Computed values

SrBiSbO6 (space group P312) was studied in DFT-r2SCAN, where its bulk modulus equals 91 GPa.